Simulation summary

Q: What does PBEsol give for a (001)-oriented surface of TiNi$_{4}$P$_{2}$ (P4$_{2}$/mnm, #136) (d$_{slab}$ = 5.3 Å)?
A: The E$_{vac}$ − E$_{F}$ is 4.7 eV.

Task: estimate the PBEsol result for the (010) surface of W3Mo2Ni (Amm2) (8.1 Å film).
Answer: E$_{vac}$ − E$_{F}$ 4.3 eV

Task: estimate the vdW-DF-C09 result for a (11$\bar{2}$0)-oriented surface of BaLaNi$_{2}$As$_{2}$ (P$\bar{3}$m1, #164) (d$_{slab}$ = 4.1 Å) (remark: doubtful).
Answer: E$_{vac}$ − E$_{F}$ 3.1 eV

Task: estimate the r²SCAN+D3(BJ) result for the (10-10) surface of Ca3Mg4 (P63/m) (8.1 Å film).
Answer: E$_{vac}$ − E$_{F}$ 2.8 eV

Task: estimate the optB86b-vdW result for a (101)-oriented surface of Y$_{3}$Pt$_{2}$Ni (P4/mmm, #123) (d$_{slab}$ = 13.0 Å).
Answer: E$_{vac}$ − E$_{F}$ 3.8 eV

Q: What does WC give for the (100) surface of SrRhSn (P4/nmm) (6.7 Å film)?
A: The E$_{vac}$ − E$_{F}$ is 2.9 eV.

Task: estimate the LDA result for antimony on the selenium site in a sheet of CdPSe$_{2}$S (substitution level 1/12).
Answer: E$_{vac}$ − E$_{F}$ 5.4 eV

Task: estimate the r²SCAN+SOC result for a (010)-oriented surface of Ir$_{2}$Si (Pnma, #62) (d$_{slab}$ = 6.0 Å).
Answer: E$_{vac}$ − E$_{F}$ 5.1 eV

Q: What does PBEsol give for a (110)-oriented surface of CaLaCuGa (F$\bar{4}$3m, #216) (d$_{slab}$ = 10.2 Å)?
A: The E$_{vac}$ − E$_{F}$ is 3.0 eV.

Task: estimate the PBEsol result for a (11$\bar{2}$0)-oriented surface of Ti$_{6}$Ta$_{2}$Mo (P$\bar{3}$, #147) (d$_{slab}$ = 15.7 Å).
Answer: E$_{vac}$ − E$_{F}$ 3.6 eV

Task: estimate the PBEsol result for a neutral vacancy on the sulfur sublattice (site 6 of 8) in a sheet of SnTiNb$_{2}$S$_{8}$ (36 atoms/cell).
Answer: E$_{vac}$ − E$_{F}$ 5.6 eV

Q: What does LDA give for a (0001)-oriented surface of Mg$_{3}$YZn$_{3}$ (P6$_{3}$/m, #176) (d$_{slab}$ = 11.4 Å)?
A: The E$_{vac}$ − E$_{F}$ is 3.9 eV.

Task: estimate the vdW-DF2 result for the (110) surface of Pt2PdB (Cmcm) (9.7 Å film).
Answer: E$_{vac}$ − E$_{F}$ 5.4 eV

Q: What does PBEsol give for a (110)-oriented surface of TaMn$_{2}$Si (Fm$\bar{3}$m, #225) (d$_{slab}$ = 4.1 Å)?
A: The E$_{vac}$ − E$_{F}$ is 4.4 eV.

Task: estimate the r2SCAN result for a (001)-oriented surface of TiTaGe (I4/mmm, #139) (d$_{slab}$ = 7.1 Å).
Answer: E$_{vac}$ − E$_{F}$ 3.7 eV

Q: What does PBEsol give for a (100) film of ZrIrSi (about 13 Å thick, with Sn for the outermost Si)?
A: The E$_{vac}$ − E$_{F}$ is 4.4 eV.

Task: estimate the r2SCAN result for the (11-20) surface of Mn4GaC2As (P-6m2) (5.8 Å film) (remark: doubtful).
Answer: E$_{vac}$ − E$_{F}$ 4.5 eV

Task: estimate the BLYP result for a (101) film of CaY4Pt5 (about 10 Å thick ({510} on the underlying cubic axes)).
Answer: E$_{vac}$ − E$_{F}$ 2.8 eV

Q: What does HSE06 give for an isolated sheet of Ta$_{2}$S (remark: doubtful)?
A: The E$_{vac}$ − E$_{F}$ is 3.7 eV.

Task: estimate the r2SCAN result for a (100)-oriented surface of MoNiSi (Pnma, #62) (d$_{slab}$ = 8.9 Å).
Answer: E$_{vac}$ − E$_{F}$ 4.8 eV

Q: What does HSE06 give for a slab cut parallel to the (110) plane of Nb$_{4}$VC$_{5}$ (approximately 9 Å thick, {321} in cubic notation)?
A: The E$_{vac}$ − E$_{F}$ is 3.5 eV.

Q: What does BEEF-vdW give for the (10-10) surface of MnAl6Si2 (P-62m) (5.9 Å film)?
A: The E$_{vac}$ − E$_{F}$ is 4.3 eV.

Task: estimate the r2SCAN result for a (100)-oriented surface of ScNi$_{2}$Ge$_{2}$ (I4/mmm, #139) (d$_{slab}$ = 3.9 Å).
Answer: E$_{vac}$ − E$_{F}$ 4.5 eV

Task: estimate the HSE06 result for a (010)-oriented surface of Ta$_{3}$W$_{2}$Mo$_{2}$ (P$\bar{1}$, #2) (d$_{slab}$ = 11.9 Å) (remark: doubtful: a label or description may not fit the structure that was computed).
Answer: E$_{vac}$ − E$_{F}$ 4.4 eV